Calculated properties

Compound	System	Functional	Residual As vacancy count	Residual Ga vacancy count	Residual In vacancy count	Number of displaced atoms remaining (interstitial, off-site or antisite)	Number of same-species replacements	Final PKA distance d_final from its starting site [angstrom]
indium gallium arsenide (InGaAs₂)	recoiling In atom, CuAu-ordered ZB, knock-on atom with 4 As neighbours, 144-atom box at 0 K, near-[100] recoil (≈3° off), 56° off the nearest bond, undeflected path passing 1.9 Å from the As atom 4.5 Å ahead, single 18.8 eV recoil run	r²SCAN molecular dynamics	0.00	0.00	1	1	1	5.6